Compound, Space group, Case, Theory, net spin moment [μ_B/atom]
vanadium oxydibromide (VOBr2), "Immm, no. 71", FM, HSE06+D3(BJ), 0.25
CuFeBr2I2, "P1, no. 1", (010) plane strained biaxially by +2%, r2SCAN meta-GGA, 0.00